Simulation summary

r2SCAN meta-GGA run on HfNdSbO₆ [P312] finished: clamped-ion permittivity ε_∞ computed with the r2SCAN functional = 3.82
r2SCAN+rVV10 run on Cu₄Ce₂SrGe₄ [Immm] finished: site magnetic moment (max.) = 0.88 Bohr magnetons, saturation magnetic polarisation J_s = 0.00 T, magnitude of the spin polarisation P at the Fermi energy = 0.00 %, min(E_non-FM) − E_FM = -7 meV per magnetic atom
r2SCAN meta-GGA run on Co5Si2B [I4/mcm], dilute V solute finished: dissolution energy of vanadium = -0.10 eV, enthalpy of dissolution per V atom at saturation = 1.11 eV, change in crystal volume on incorporating a single vanadium impurity = 3.9 Å^3
HSE06 hybrid DFT run on AlSO₄F [P-1] finished: computed bandgap energy = 8.73 eV
DFT (PBEsol) run on Zn₃Ta [Pm-3m] finished: computed bandgap energy = 0.00 eV
evGW0 run on Sb₂AsSe₂ [C2/m] finished: computed bandgap energy = 0.39 eV
r2SCAN meta-GGA run on Sn₄Rh₄Sr₃(310) surface [I-43m] finished: γ_surf = 1.08 J/m^2
r2SCAN+rVV10 run on FeBi₁₆Ge₁₆Te₄₇ [P1] finished: density = 6.52 g/cc, E_compound − E_competing phases = 38 meV atom⁻¹, energy of cohesion = 3.00 eV/atom